Relaxed structures from a DFT study of the aqueous cleavage of the In-O bond of In(OH)2(H2O)-OSn(OH)3 (a cluster model of an oxide of In, Ga, Zn or Sn, such as IGZO or ITO) by oxalic acid; 3 further explicit waters

They can include metastable forms and fragments. Learned potentials proposed many of the starting structures.

An intermediate (2 C, 15 H, 1 In, 14 O and 1 Sn atoms, singlet), relaxed in B3LYP-D4 in a continuum of water:
33
pbc="F F F"
O 2.249 2.982 0.144
Sn 1.256 -0.062 -1.969
O 2.398 0.148 -0.104
O 2.251 -1.761 -2.457
O -0.115 -1.137 -0.768
In -0.88 -0.735 1.219
O 0.282 1.783 -1.207
O -0.046 -0.087 -3.523
O 0.967 -0.022 1.888
O -2.945 -1.179 0.709
C -3.658 -0.194 0.291
O -4.848 -0.262 -0.014
C -2.919 1.188 0.163
O -1.688 1.2 0.553
O -3.521 2.155 -0.296
O 2.598 1.162 -2.867
O -1.689 -0.491 3.33
O -0.541 -2.903 1.74
H 2.83 3.543 -0.393
H 3.138 -0.479 -0.059
H 1.811 -2.535 -2.071
H 1.816 0.039 0.807
H -0.591 0.715 -3.532
H 1.339 -0.587 2.583
H -0.82 -1.485 -1.339
H -2.517 -0.971 3.501
H 2.682 2.106 0.161
H -0.477 1.645 -0.583
H 3.306 1.408 -2.252
H -1.079 -0.75 4.041
H 0.939 2.364 -0.728
H -0.196 -3.422 0.992
H -1.336 -3.376 2.042

An intermediate (2 C, 15 H, 1 In, 14 O and 1 Sn atoms, singlet), relaxed in B3LYP-D4 in a continuum of water:
33
pbc="F F F"
O -0.594 0.429 -2.968
Sn 1.282 0.728 -1.767
O 2.606 1.165 -0.272
O 2.233 -0.777 -2.722
O 0.311 -0.655 -0.559
In 0.093 -1.002 1.579
O 0.035 2.26 -0.74
O 1.468 0.705 1.998
O 1.466 -2.533 1.798
O -1.495 0.447 1.87
C -2.501 0.856 1.184
O -3.362 1.633 1.615
C -2.64 0.357 -0.269
O -3.02 -0.819 -0.459
O -2.357 1.203 -1.172
O 1.717 2.258 -3.016
O -0.195 -1.19 3.838
O -1.633 -2.438 1.172
H -0.62 0.994 -3.759
H 3.42 0.645 -0.369
H 2.733 -0.448 -3.486
H 1.863 -2.716 0.933
H 2.117 0.497 2.689
H 1.996 0.91 1.151
H -0.22 -1.29 -1.064
H -1.044 -0.84 4.158
H -1.415 0.647 -2.432
H -0.938 2.039 -0.821
H 2.246 1.937 -3.764
H -0.147 -2.105 4.162
H 0.218 2.321 0.214
H -1.349 -3.245 0.712
H -2.274 -1.977 0.564

The products' complex (2 C, 15 H, 1 In, 14 O and 1 Sn atoms, singlet), relaxed in B3LYP-D4 in a continuum of water:
33
pbc="F F F"
O -3.121 -1.026 -2.536
Sn -1.798 -0.271 -1.246
O -2.48 1.274 -0.172
O -2.064 -1.617 0.272
O 0.125 -0.621 -1.554
In 1.509 -1.44 1.709
O -0.574 -1.831 2.366
O 2.654 -1.749 3.357
O 1.358 -2.453 -0.075
O 0.813 0.623 1.532
C 1.508 1.481 0.895
O 1.228 2.65 0.65
C 2.878 0.943 0.396
O 3.64 1.782 -0.245
O 3.214 -0.215 0.612
O 1.163 1.602 -2.647
O -1.743 1.446 2.479
O -1.439 1.191 -2.936
H -3.558 -1.803 -2.151
H -2.353 2.125 -0.621
H -1.193 -1.751 1.557
H -0.7 -2.726 2.722
H 2.131 -2.212 4.03
H 0.796 -3.234 0.041
H 0.519 -1.353 -0.996
H -0.813 1.184 2.34
H 3.184 2.649 -0.312
H 1.048 0.729 -2.195
H 1.688 1.416 -3.44
H -2.101 1.405 1.563
H -2.029 1.962 -2.982
H -2.997 -1.689 0.527
H -0.495 1.53 -2.941

The reactants' complex (2 C, 15 H, 1 In, 14 O and 1 Sn atoms, singlet), relaxed in B3LYP-D4 in a continuum of water:
33
pbc="F F F"
O -1.687 -1.073 -2.881
Sn -1.744 -0.604 -0.954
O -1.143 1.264 -0.546
O -2.827 -1.527 0.407
O 0.063 -1.473 -0.472
In 0.704 -2.19 1.427
O -1.121 -2.363 2.339
O 1.615 -0.423 2.24
O 2.255 -3.49 1.281
O 1.259 2.897 1.066
C 1.795 2.225 0.163
O 2.42 1.133 0.279
C 1.707 2.785 -1.27
O 0.599 2.536 -1.935
O 2.626 3.424 -1.758
O 2.204 -0.654 -1.768
O 0.022 1.494 3.086
O -3.742 0.322 -1.49
H -0.888 -1.592 -3.075
H -1.889 1.867 -0.391
H -2.245 -1.89 1.132
H -1.263 -3.267 2.662
H 0.945 0.195 2.666
H 1.927 -4.354 0.987
H 0.839 -1.178 -1.042
H 2.012 0.152 1.512
H -0.088 2.008 -1.392
H 2.413 0.039 -1.095
H 1.998 -0.164 -2.579
H 0.425 2.08 2.398
H -0.898 1.37 2.804
H -4.504 -0.28 -1.428
H -3.792 0.732 -2.372

The reactants' complex (2 C, 15 H, 1 In, 14 O and 1 Sn atoms, singlet), relaxed in B3LYP-D4 in a continuum of water:
33
pbc="F F F"
O -3.04 -0.277 -2.603
Sn -1.331 0.601 -1.944
O -0.612 0.858 -3.809
O -1.808 0.948 -0.041
O -0.239 -1.144 -1.583
In 0.492 -2.093 0.241
O -0.991 -1.209 1.358
O 2.319 -0.85 0.051
O 0.723 -3.993 -0.48
O 2.429 -0.201 2.613
C 1.505 0.518 3.075
O 0.946 0.443 4.183
C 0.96 1.634 2.129
O -0.076 2.289 2.611
O 1.439 1.879 1.038
O 1.64 -2.777 2.134
O 0.504 1.842 -1.515
O -2.228 2.687 -2.205
H -3.631 -0.476 -1.86
H -1.194 0.415 -4.446
H -1.511 0.192 0.532
H -0.733 -1.149 2.29
H 2.487 -0.439 0.95
H 0.291 -4.058 -1.346
H 0.158 -1.505 -2.392
H 2.169 -0.109 -0.56
H -0.268 1.919 3.503
H 1.068 -3.218 2.783
H 1.985 -1.966 2.578
H 1.294 1.6 -2.028
H 0.782 1.891 -0.568
H -2.955 2.888 -1.591
H -2.573 2.862 -3.098
